## Ca$_{2}$MnI$_{6}$, two-dimensional crystal
r2SCAN+rVV10 results
ionisation energy: 6.49 eV

## SrMnTeO$_{6}$ (11$\bar{2}$0) surface (#149), 7.6 Å film
PET-OMat-S (machine-learned potential) results
surface energy: 1.14 J/m²